formula & space group & functional & E$_{f}$ [eV/atom] \\
\hline
AgW$_{3}$ & #65 & WC & 0.3 \\
Si$_{2}$TaTi & #166 & GGA-PBEsol & -0.3 \\